r2SCAN on r2SCAN+rVV10 geometries predicts that a surface O atom (bonded to Si, and to Si of the adsorbate; level with the adsorbate-free surface's top heavy atom) beside the adsorbed product of the step O-H* + SiH(NMe2)3 → O-SiH(NMe2)2* + HNMe2 on α-cristobalite SiO2(101) with 4.9 single silanols per nm² (coverage 0.61 per nm²) (remark: the product may have lower forms) has a Bader atomic charge q(O) in the electronic ground state of -1.63 e and a Bader charge on core-ionised O, counting the hole's positive charge of -0.91 e.
r2SCAN on r2SCAN+rVV10 geometries predicts that a surface O atom (bonded to H and Al, and to Ta of the adsorbate; donating 2 H bonds to O; 0.4 Å above the adsorbate-free surface's top heavy atom) beside intact adsorbed TaF5 on hydroxylated α-Al2O3(0001), with 15.3 bridging OH per nm² (coverage 0.73 per nm²) (remark: a bond of the surface opens) has a Bader atomic charge q(O) in the electronic ground state of -1.42 e and a Bader charge on core-ionised O, counting the hole's positive charge of -0.89 e.
DFT (r2SCAN) gives Bi on In's site in bixbyite In2O3 in Ia-3 (charge 0, on the In site with 6 O at 2.13 to 2.23 Å) an avg. Bader charge (4 O sites, 2.3 Å from defect center) of -1.27 e, an avg. Bader charge (2 O sites, 2.4 Å from defect center) of -1.28 e, an avg. Bader charge (6 In sites, 3.4 Å from defect center) of 1.93 e, an avg. Bader charge (2 O sites, 3.9 Å from defect center) of -1.29 e, a Q_In (Bader, single atom at r = 3.9 Å from the defect centre) of 1.93 e and a Q_O (Bader, single atom at r = 4.8 Å from the defect centre) of -1.29 e.
r2SCAN on r2SCAN+rVV10 geometries predicts that a surface O atom (bonded to 2 Ga, and to Hf of the adsorbate; 1.6 Å below the adsorbate-free surface's top heavy atom) beside the adsorbed product of the step O-H* + Hf(NEtMe)4 → O-Hf(NEtMe)3* + HNEtMe on OH-terminated β-Ga2O3(010) with 5.8 terminal and 5.8 bridging hydroxyls per nm² (coverage 0.73 per nm²) (remark: the product may have lower forms) has a Bader atomic charge q(O) in the electronic ground state of -1.30 e and a Bader charge on core-ionised O, counting the hole's positive charge of -0.78 e.
DFT (r2SCAN) predicts that an yttrium dopant on a zirconium site next to a missing oxygen atom (YZr–VO) in monoclinic HfZrO4 in Pc, #7 (polar orthorhombic phase, Hf and Zr in alternate (001) planes, charge +1, on the O site with 2 Zr at 2.04 to 2.16 Å and 1 Hf at 2.13 Å) has a Q_O (Bader, single atom at r = 2.2 Å from the defect centre) of -1.35 e, a Q_O (Bader, single atom at r = 2.4 Å from the defect centre) of -1.35 e, an avg. Bader charge (2 O sites, 2.5 Å from defect center) of -1.34 e, a Q_O (Bader, single atom at r = 2.8 Å from the defect centre) of -1.34 e, a Q_O (Bader, single atom at r = 2.9 Å from the defect centre) of -1.35 e and a Q_O (Bader, single atom at r = 3.0 Å from the defect centre) of -1.33 e.
DFT (r2SCAN) gives N on O's site next to N on O's site in rutile GeO2 in P42/mnm (charge +2) a Q_O (Bader, single atom at r = 3.6 Å from the defect centre) of -1.28 e, a Q_O (Bader, single atom at r = 3.7 Å from the defect centre) of -1.27 e and a Q_O (Bader, single atom at r = 4.5 Å from the defect centre) of -1.31 e.
DFT (r2SCAN) predicts that interstitial nitrogen (N_i) in monoclinic InGaZnO4 in P2/m, #10 (Ga and Zn ordered in rows, charge +3) has a Q_O (Bader, single atom at r = 4.4 Å from the defect centre) of -1.28 e.
DFT (r2SCAN) predicts that interstitial hydrogen (H_i) in monoclinic ZrO2 in P21/c, #14 (charge +1, atom: O with 1 H at 0.98 Å, 3 Zr at 2.21 to 2.30 Å and 1 O at 2.61 Å, 1.0 Å from the defect) has a ground-state q_Bader(O) of -1.34 e and an O Bader charge variation ΔQ with respect to the perfect lattice of -0.04 e.